DFT results

According to HSE06, a silicon vacancy near the interface between SiO2 and Si0.75Ge0.25(001) strained to the Si lattice (2.0 Å into the Si0.75Ge0.25 from interface 2, at a site bonded to 4 Si, Fermi level at the VBM of Si0.75Ge0.25, against Si) (remark: one site in one model; a nearby site is lower; a lower state of another sort isn't counted; includes a wider rearrangement of the stack; the carrier is trapped on other atoms nearby; not converged with the cell's size; not checked against measurements) has a defect formation energy E_f for q = +1 of 3.56 eV.
At the DD-PBE0 level, O interstitial in amorphous In-Ga-Zn-O (In:Ga:Zn = 2:3:1) (peroxo site, q = 0 geometry: d(O–Ga) = 1.89 Å, d(O–In) = 2.37 Å, d(O′–Ga) = 1.94 Å, d(O′–In) = 2.20 Å, E_F = E_C, vs. ½O2) (remark: a learned potential made the glass; not checked against measurements, and a related check on crystals missed; a single hole may be bound too weakly; one site in one model) shows an E^f (q = -1) of 0.14 eV.
According to rev-vdW-DF2, atomic H adsorbed on Mo(321) precovered with 9.0 Cl per nm² (1.11 nm² cell) (remark: this method missed its lab check on clean surfaces) has a ΔE_f (vs. H2(g)) of -0.44 eV and a ΔΔE_ads vs. clean surface (positive = weaker binding) of 0.33 eV.
According to optB88-vdW//rev-vdW-DF2, CCHCHCCHC adsorbed on Co(0001) (remark: the same calculation in rev-vdW-DF2 missed its lab check) has a formation energy relative to CH4(g) and H2(g) of 7.12 eV.
At the RPBE//rev-vdW-DF2 level, SiCl2OH adsorbed on Si-terminated tetragonal WSi2(112) (remark: the same calculation in rev-vdW-DF2 missed its lab check; some starts fell apart, so it may be short-lived) shows a formation energy with H2O(g), SiH4(g), HCl(g) and H2(g) as reference species of -2.35 eV.
At the r2SCAN level, a substitutional chlorine impurity (Cl_O) in amorphous In-Ga-Zn-O of composition In:Ga:Zn = 3:1:1 (O site with O–In bonds of 2.06, 2.06 and 2.17 Å before defect formation, ε_F at the CBM, μ = ½E(Cl2) and ½E(O2)) (remark: a learned potential made the glass; not checked against measurements; one site in one model; includes a lasting rearrangement of the glass) shows an E^f (q = -1) of 2.29 eV.
According to DD-PBE0, N on O's site in amorphous Ga-Zn oxide (Ga:Zn = 1:1) (at an O site originally bonded to Ga at 1.79 Å, Zn at 1.90 Å, Zn at 1.95 Å, Fermi level at the conduction band minimum, against ½N2 and ½O2) (remark: a learned potential made the glass; not checked against measurements, and a related check on crystals missed; one site in one model; includes a lasting rearrangement of the glass) has an E^f (q = +1) of 6.52 eV.
At the optB88-vdW//rev-vdW-DF2 level, Ni(cyclo[CCHCHCHCH])(CH2CHCH2) adsorbed on Ni/Si-terminated NiSi(111) (remark: the same calculation in rev-vdW-DF2 missed its lab check) shows a formation energy referenced to solid Ni and gas-phase CH4 and H2 of 7.02 eV.
At the HISS level, interstitial F in amorphous Ga-Zn oxide (Ga:Zn = 5:1) (at a site where it rests at charge -1 as a fluoride ion, with F bonded to Ga at 1.94 Å, Ga at 2.02 Å, Fermi level at the conduction band minimum, against ½F2) (remark: a learned potential made the glass; not checked against measurements; one site in one model) shows an E^f (q = -1) of -4.19 eV.
At the HISS level, a substitutional nitrogen impurity (N_O) in amorphous In-Ga-Zn-O of composition In:Ga:Zn = 1:4:1 (O site with O–Ga bonds of 1.83, 1.92 and 2.15 Å before defect formation, ε_F at the CBM, μ = ½E(N2) and ½E(O2)) (remark: a learned potential made the glass; not checked against measurements, and a related check on crystals missed; one site in one model; includes a lasting rearrangement of the glass) shows an E^f (q = +1) of 6.01 eV.
At the rev-vdW-DF2 level, Mo(CO)4 adsorbate on Mo3Si(110), Si-terminated (remark: this method missed its lab check; some starts fell apart, so it may be short-lived) shows a formation energy w.r.t. Mo(s) + CH4(g) + H2O(g) + H2(g) of 5.81 eV.
According to r2SCAN+rVV10//rev-vdW-DF2, Zr(N(CH3)2)2Cp adsorbed on Si-terminated ZrSi2(021) (axes c < a < b) (remark: the same calculation in rev-vdW-DF2 missed its lab check) has a formation energy w.r.t. Zr(s) + CH4(g) + NH3(g) + H2(g) of 6.17 eV.